Simulation summary

PBEsol ΔSCF on HSE06 geometries gives a Si atom (bonded to 3 Si at 2.35 to 2.50 Å; 2.1 Å from the defect's centre; 3.7 Å into the Si from the interface) at a Si vacancy (charge 0; 4.8 Å into the Si from the interface) in a stack of SiO2 on Si(001) (model 3) (remark: atoms' shifts narrowly missed their lab check; one small model of the interface; the frozen core made Si's shifts 12% too large in test molecules) a core-level Si 2p binding-energy shift (relative to the same atom without the defect) of 0.10 eV, an initial-state part of the Si 2p shift (relative to the same atom without the defect) of 0.51 eV and a final-state (screening) part of the Si 2p shift (relative to the same atom without the defect) of -0.41 eV.
HSE06 ΔSCF on r²SCAN geometries gives Y on a lattice site in Si (charge +1, atom: Si with 3 Si at 2.35 to 2.36 Å and 1 Y at 2.86 Å, 2.9 Å from the defect) (remark: such values missed their lab check; one k-point can split like atoms by about 0.3 eV; the frozen core may make Si's shifts 10 to 20% too large) a core-level Si 2p binding-energy shift (relative to the perfect crystal) of -0.52 eV.
HSE06 ΔSCF predicts that a Si atom (bonded to 1 O at 1.66 Å and 4 C at 1.87 to 2.01 Å; bonded to the added C; 0.3 Å into the 4H-SiC from the interface at the C face (000-1) of 4H-SiC) at interstitial C (charge -1; spin moment 1 μB; 2.2 Å into the 4H-SiC from the interface at the C face (000-1) of 4H-SiC) in a stack of SiO₂ on polar 4H-SiC surfaces (remark: atoms' shifts narrowly missed their lab check; one small model of the interface; the mean of any spin-split line; the frozen core made Si's shifts 12% too large in test molecules) has a core-level Si 2p binding-energy shift (relative to the same atom without the defect) of -0.16 eV.